Simulation summary

| Crystal | System | Theory | Remark | F binding energy relative to interstitial F 5.2 Å into a-La2O3, positive if bound, EF at the CBM of a-La2O3 [eV] |
|---|---|---|---|---|
| an O vacancy with added F near the interface of amorphous La2O3 on amorphous SiO2 | 2.4 Å into the amorphous La2O3 from interface 1 | HSE | one site in one model; a lower electronic state wasn't relaxed; a broken-symmetry spin state; includes a wider rearrangement of the stack; not checked against measurements | -0.74 |